Q: What does r2SCAN (VASP) give for substitutional Pb on the Si site at the (5,3) triple Shockley stacking fault on the (0001) plane in silicon carbide (space group P6$_3$mc) (4H polytype, Zhdanov notation read toward the Si face, charge state 0, relative to the same defect at the bulk h site) (remark: not checked against measurements)?
A: The site energy at 0.9 Å from the fault center toward the anion face (cubic stacking) is 0.053 eV, the site energy ΔE in a hexagonal (h) stacking environment, 1.6 Å from the centre of the planar defect towards the cation-terminated face is -0.006 eV, the site energy at 3.5 Å from the fault center toward the anion face (cubic stacking) is 0.046 eV, the E$_{seg}$ (cubic stacking, 4.1 Å from the fault midplane toward the cation face) is 0.083 eV and the site energy at 13.5 Å from the fault center toward the anion face (cubic stacking) is 0.092 eV.